Computed values

Compound, Space group, Case, Theory, ΔEf [eV]
PdAu, Pmma, "neutral Pd-on-Au antisite defect, 32-atom cell, Au-rich", DFT (PBEsol), 0.36